DFT results

Calculations on Cs2O2RbRh (Pnnm) with r2SCAN+rVV10 yield a total magnetic moment per atom of 0.00 μB/atom. Calculations on Ra3TiS5 (I4/mcm) with r2SCAN+rVV10 yield a closest Ti–S contact distance of 2.24 Å and a closest Ra–S contact distance of 3.19 Å. Calculations on ZnBeS2 (Cm) with r2SCAN yield a K0 of 86 GPa. Calculations on C14H10MnN6O4 (Cc) with HSE06 yield a calculated minimum direct energy gap of 3.61 eV. Calculations on Ge2LaLiPd (I-4m2) with r2SCAN yield an occupation n_5d per La atom of 2.1, an EF-referenced center of mass of the occupied La 5d partial DOS of -2.14 eV, an occupation n_4f per La atom of 0.2, an EF-referenced center of mass of the occupied La 4f partial DOS of -1.57 eV, an occupation n_4d per Pd atom of 9.3 and an EF-referenced center of mass of the occupied Pd 4d partial DOS of -3.17 eV. Calculations on Pd6SrZr (P4/mmm) with r2SCAN yield a nearest-neighbour spacing d(Pd–Pd) of 2.78 Å, a closest Zr–Pd contact distance of 2.78 Å and a closest Sr–Pd contact distance of 2.90 Å. Calculations on BaCs2O7Pa2 (I4/mmm) with r2SCAN yield an electric field gradient Vzz at Cs of 1.70 ×10²¹ V/m², an asymmetry parameter of the electric field gradient at Cs of 0.00, an unsigned quadrupole coupling constant (QCC) of Cs of 0.141 MHz, a highest-frequency Cs NQR line of 0.030 MHz, an electric field gradient Vzz at Ba of -1.28 ×10²¹ V/m² and an asymmetry parameter of the electric field gradient at Ba of 0.00. Calculations on Sr3Pd7Si2 (R-3m) with r2SCAN yield an unscreened plasma energy of the conduction electrons of 3.41 eV, a minimum Drude plasma frequency over polarization directions of 2.78 eV, a lowest plasmon energy of 21.22 eV, a plasmonic quality factor −ε1/ε2 at 633 nm of 0.22, a solar absorptivity of the opaque material of 41 % and a light transmittance τv of a 10 nm layer of 33 %.